{"compound": "Ni₅AsTe₂", "space_group": "#139", "system": "atomically thin sheet, 1 layer", "method": "rMS-RPBEl", "work function [eV]": 4.00}
{"compound": "TaNbRu₆", "space_group": "#139", "system": "neutral Ta vacancy, 32-atom cell", "method": "DFT-r2SCAN", "density of states within about 0.4 eV of the Fermi level [states/eV per atom]": 1.109}
{"compound": "TaNbPd", "space_group": "#129", "system": "neutral Ta vacancy, 24-atom cell", "method": "DFT-r2SCAN", "mean outward shift of the defect site's first shell of neighbours [Å]": -0.044, "largest shift of a host atom [Å]": 0.179}
{"compound": "La₆In₂Sb (101̄0)", "space_group": "#189", "system": "15.1 Å film", "method": "DFT-HSE06", "work function [eV]": 2.91}
{"compound": "Ti (101̄1)", "space_group": "#191", "system": "11.4 Å film", "method": "DFT-PBEsol", "work function [eV]": 4.05, "measured": "Ti (P63/mmc): work function 4.33 eV (clean surface in vacuum)"}
{"compound": "Ta₂WB₂", "system": "(100) surface slab, about 12 Å thick (on the ordered crystal's own axes)", "method": "HSE12s", "theoretical band gap [eV]": 0.00}
{"compound": "Pd4Al7Co", "space_group": "Fd-3m", "system": "far pair", "method": "HSEsol", "density of states within about 0.4 eV of the Fermi level [states/eV per atom]": 0.290, "spin polarisation near the Fermi level [%]": 5.18, "net spin moment of the cell [μB]": 4.043, "largest spin moment on one atom [μB]": 2.102}
{"compound": "CoNi₂", "system": "(001) surface slab, about 12 Å thick ({111} on the underlying cubic axes)", "method": "DFT-r2SCAN", "net magnetic moment [μB/atom]": 1.12}
{"compound": "Ta₂V₂GeSi", "space_group": "#99", "system": "Sb on the Ge site, 1 in 4", "method": "PET-OMAD-S (machine-learned potential)", "substitution energy [eV]": 1.48}
{"compound": "Ba₃ScNb₂O₉", "space_group": "#164", "system": "neutral O vacancy (next to 1 Nb and 1 Sc), 30-atom cell", "method": "HISS", "density of states within about 0.4 eV of the Fermi level [states/eV per atom]": 0.215}
{"compound": "Sr2RuRhGe2", "space_group": "P-4m2", "system": "neutral Rh-on-Ge antisite, 24-atom cell, from the pure elements", "method": "r2SCAN+D3(BJ)-ATM", "formation energy [eV]": 2.27}
{"compound": "YCuSe₂", "space_group": "#14", "method": "HISS", "theoretical widest gap near the Fermi level [eV]": 2.298, "theoretical gap between filled and empty levels [eV]": 2.298}